DFT results

crystal, symmetry, case, method, remark, result
monoclinic HfO2, P21/c, "Si on Hf's site next to interstitial H, charge 0, spin 1/2, about C1 symmetry, nucleus: O with 1 Si at 1.67 Å and 2 Hf at 2.13 to 2.18 Å, 1.67 Å from the atom with the most spin", r2SCAN on HSE06 geometries, this charge is never the stable one, e²qQ/h for ¹⁷O -2.85 MHz; N↑ − N↓ in the atom's Voronoi cell 0.074 electrons
IGZO, P2/m, "Li-for-Zn substitution (LiZn), Ga and Zn ordered in rows, charge 0, spin 1/2, about C1 symmetry, nucleus: O with 2 Ga at 1.86 to 2.12 Å and 2 Zn at 2.03 to 2.04 Å, 2.64 Å from the atom with the most spin", r2SCAN on HSE06 geometries, -, e²qQ/h for ¹⁷O -2.59 MHz; N↑ − N↓ in the atom's Voronoi cell 0.064 electrons
quartz (silica), P3_221, "Si vacancy (VSi), charge -1, spin 1/2, about C1 symmetry, nucleus: O with 1 O at 1.44 Å and 1 Si at 1.74 Å, part of the defect, 2.92 Å from the atom with the most spin", r2SCAN on HSE06 geometries, this charge is never the stable one, e²qQ/h for ¹⁷O -20.1 MHz; N↑ − N↓ in the atom's Voronoi cell 0.036 electrons
m-zirconia, -, "N interstitial (N(i)), charge -2, spin 1/2, about C1 symmetry, nucleus: O with 4 Zr at 2.09 to 2.87 Å, 2.42 Å from the atom with the most spin", r2SCAN on HSE06 geometries, this charge is never the stable one, e²qQ/h for ¹⁷O 1.72 MHz; N↑ − N↓ in the atom's Voronoi cell 0.019 electrons
tetragonal strontium titanate, -, "Ti vacancy (VTi), charge -3, spin 1/2, about C1 symmetry, nucleus: O with 2 Ti at 1.97 to 2.07 Å and 3 Sr at 2.70 to 2.80 Å, 2.33 Å from the atom with the most spin", r2SCAN on HSE06 geometries, this charge is never the stable one; some of the distortion may be the host's own, e²qQ/h for ¹⁷O -4.33 MHz; N↑ − N↓ in the atom's Voronoi cell 0.290 electrons
hafnon (hafnium silicate), -, "Ge-for-Hf substitution (GeHf), charge -1, spin 1/2, about C2v symmetry, nucleus: O with 1 Si at 1.63 Å, 1 Ge at 2.07 Å and 1 Hf at 2.23 Å, 2.07 Å from the atom with the most spin, mean of 2 alike", PBEsol on HSE06 geometries, "this charge is never the stable one; the sign means little, as η is near 1", e²qQ/h for ¹⁷O 3.84 MHz
monoclinic gallium oxide, -, "W-for-Ga substitution (WGa), charge +2, spin 1/2, on the Ga site with 6 O at a mean 2.00 Å, about Cs symmetry, nucleus: O with 2 Ga at 1.89 to 2.04 Å and 1 W at 1.93 Å, 1.93 Å from the atom with the most spin, mean of 2 alike", PBEsol on HSE06 geometries, "the sign means little, as η is near 1", e²qQ/h for ¹⁷O 2.23 MHz
argutite (germanium dioxide), -, "N-for-O substitution (NO), charge 0, spin 1/2, about C2v symmetry, nucleus: O with 3 Ge at 1.88 to 1.92 Å, 2.69 Å from the atom with the most spin, mean of 4 alike", r2SCAN on HSE06 geometries, -, e²qQ/h for ¹⁷O 7.64 MHz; N↑ − N↓ in the atom's Voronoi cell 0.020 electrons
zinc oxide, -, "Au-for-Zn substitution (AuZn), charge 0, spin 1/2, about Cs symmetry, nucleus: O with 4 Zn at 1.97 to 2.00 Å, 5.31 Å from the atom with the most spin", PBEsol on HSE06 geometries, -, e²qQ/h for ¹⁷O -0.44 MHz; N↑ − N↓ in the atom's Voronoi cell 0.012 electrons
sinoite (disilicon dinitride oxide), -, "Si vacancy (VSi), charge -1, spin 1/2, about C1 symmetry, nucleus: O with 2 Si at 1.62 to 1.63 Å, 2.64 Å from the atom with the most spin", r2SCAN on HSE06 geometries, this charge is never the stable one, e²qQ/h for ¹⁷O -4.94 MHz; N↑ − N↓ in the atom's Voronoi cell 0.039 electrons
HfZrO4, Pc, "Al on Zr's site, polar orthorhombic phase, Hf and Zr in alternate (001) planes, charge +1, spin 1, about C1 symmetry, nucleus: O with 1 Al at 1.93 Å, 2 Hf at 2.13 to 2.42 Å and 1 Zr at 2.32 Å, 2.7 Å from the atom with the most spin", r2SCAN on HSE06 geometries, "a lower, rearranged state exists; the sign means little, as η is near 1", e²qQ/h for ¹⁷O -1.05 MHz
α-alumina, -, "complex of an O interstitial and a C-for-Al substitution (O(i)–C(Al)), charge +2, spin 1/2, about C1 symmetry, nucleus: O with 1 O at 1.40 Å and 3 Al at 1.93 to 2.09 Å, 3.22 Å from the atom with the most spin", r2SCAN on HSE06 geometries, -, e²qQ/h for ¹⁷O -18.1 MHz; N↑ − N↓ in the atom's Voronoi cell 0.031 electrons
magnesium oxide, -, "C-for-O substitution (CO), charge +3, spin 1/2, about Cs symmetry, nucleus: O with 6 Mg at 1.99 to 2.15 Å, 3.94 Å from the atom with the most spin, mean of 2 alike", r2SCAN on HSE06 geometries, this charge is never the stable one, e²qQ/h for ¹⁷O -0.43 MHz; N↑ − N↓ in the atom's Voronoi cell 0.002 electrons
rutile (titanium dioxide), -, "Cu-for-Ti substitution (CuTi), charge +2, spin 5/2, about C1 symmetry, nucleus: O with 2 Ti at 1.90 Å and 1 Cu at 1.95 Å, 1.95 Å from the atom with the most spin", r2SCAN on HSE06 geometries, "a lower, rearranged state exists", e²qQ/h for ¹⁷O -3.51 MHz; N↑ − N↓ in the atom's Voronoi cell 0.143 electrons